First-principles data

r²SCAN run on interstitial H in amorphous In-Zn oxide (In:Zn = 1:1), mean over sites (remark: a learned potential made the glass; not checked against measurements; leaves out levels buried in the valence band, so may be too shallow; some of its traps are shallow in r2SCAN, and may ionise in a larger cell) finished: filled Kohn-Sham defect level relative to the conduction band minimum (charge -1, as a hydroxyl beside two trapped electrons) = -0.05 eV
DD-PBE0 run on oxygen vacancy (V_O) in low-density amorphous InGaZnO4 (ρ = 4.75 g/cm³), mean over sites (remark: a learned potential made the glass; may be too deep; leaves out levels buried in the valence band, so may be too shallow) finished: filled Kohn-Sham defect level relative to the conduction band minimum (charge 0) = -2.96 eV